Simulation summary

| Compound | Symmetry | Case | Method | Remark | Excess energy with respect to bulk at 0 K [eV atom⁻¹] | Excess energy per unit nominal surface area at 0 K [J m⁻²] |
|---|---|---|---|---|---|---|
| NbSi<sub>2</sub> (niobium disilicide) | P6<sub>2</sub>22, No. 180 | free-standing (0001) slab, 1.32 nm thick,, 6-layer slab | RPBE on rescaled r²SCAN geometries | not checked against measurements | 0.296 | 2.10 |